Computed values

MgSb4Se7 (C2/m, No. 12), V_Sb^0 center, Sb-rich growth conditions
functional: r2SCAN+rVV10
defect formation energy: 1.36 eV

MgB2C2(0 1 0) (Pnnm, No. 58)
functional: r2SCAN+rVV10
remark: may be polar
surface energy: 1.99 J/m2